r2SCAN meta-GGA predicts that the Σ49 (9-14)[11-2] symmetric tilt grain boundary in bcc Nb (remark: not checked against measurements) has a W$_{sep}$ (perfect crystal, cleaved on the boundary planes) of 4.91 J m-2.